| crystal | system | theory | remark | result |
|---|---|---|---|---|
| CdSiAs2 (110) covered by GaAs (110) | - | r²SCAN+rVV10 | - | work of separation 1.55 J/m2; closest approach of atoms across the junction 2.40 Å; interface dipole Δ 0.08 eV |
| Ga0.125Al0.875As/GaAs interface grown on AlAs(110) | - | HSE06 + SOC | - | CBM of the second layer relative to the first layer -0.196 eV; VBM of the first layer relative to the second layer -0.522 eV; calculated energy gap of the first layer 1.984 eV; calculated energy gap of the second layer 1.266 eV |
| HfO2 covered by largely disordered SrTi, with 4.5 O/nm² at the interface | - | r²SCAN with HSE06 band edges | a learned potential made the glass; doubtful | p-type Schottky barrier height 4.494 eV |
| ScB12 on an AlGaSb2 (001) substrate | - | r²SCAN with HSE06 band edges | this method failed its lab check | n-type Schottky barrier height 0.50 eV; p-type Schottky barrier height 0.35 eV |
| HfO2 covered by Nb3Zn | - | DFT (r2SCAN) | a learned potential made the glass; this method failed a lab check: effective work function on HfO₂ | effective gate work function φm,eff 3.778 eV |
| Ba2ZrS4 (001) covered by CuTe (001) | - | r²SCAN+rVV10 | - | d_min (film–substrate) 3.43 Å; interface dipole Δ 0.13 eV |
| Ca2Ta2O7 (110) covered by TiNiSn (110) | - | r²SCAN+rVV10 | - | work of separation 1.06 J/m2; d_min (film–substrate) 1.88 Å; interface dipole Δ 0.98 eV |
| substitutional N on the Ge site at the NiGe(010)/Ge(001) interface | 1.55×10¹⁴ atoms/cm² | DFT (r2SCAN) | another sort of site lies lower; an idealized interface; this method failed its lab check | energy for Ni-site substitution in the NiGe interior with respect to the main interfacial site 0.53 eV; energy for Ge-site substitution in the NiGe interior with respect to the main interfacial site 1.85 eV |
| ZrO2 covered by crystalline Zr3WN4, with 7 O/nm² at the interface | - | DFT (r2SCAN) | a learned potential made the glass | vacuum work function of the electrode cleaved from the insulator 4.911 eV |
| ε-GaSe (0001)/CsS (010) heterojunction | - | r²SCAN+rVV10 with HSE06 band edges | - | VBM of the film relative to the substrate -0.75 eV; CBM of the film relative to the substrate -1.67 eV |
| AuAl2 on an AlGaN2 (000-1) substrate | - | DFT (r2SCAN) | - | interfacial energy σ 1.13 J/m2 |
| Si0.2Hf0.8O2/Ge interface | - | DFT (r2SCAN) | a learned potential made the glass; this method failed its lab check | density ρ of the insulating film 7.285 g/cm3; electronic dielectric constant of the gate insulator 3.510 |
| cubic CdS (110)/AlAs (110) heterojunction | - | r²SCAN+rVV10 with dielectric-dependent hybrid r²SCAN band edges | - | VBM of the film relative to the substrate -1.22 eV |
| Hf2Au on Si(001) | - | r²SCAN with HSE06 band edges | this method failed its lab check | n-type Schottky barrier height 0.39 eV; p-type Schottky barrier height 0.72 eV |
| P42/nmc ZrO2(100) on P213 FeSi(110) | - | r²SCAN+rVV10 with HSE06 band edges | - | VBM of the film relative to the substrate -3.37 eV; CBM of the film relative to the substrate 0.87 eV |
| Rh (100)/PdSe2 monolayer junction | - | r²SCAN+rVV10 | the sheet didn't stay whole | unrelaxed work of separation W_sep 2.326 J/m2; interface distance d 2.024 Å; WF of the contact 5.192 eV; vacuum level (VL) shift due to the added sheet -0.057 eV |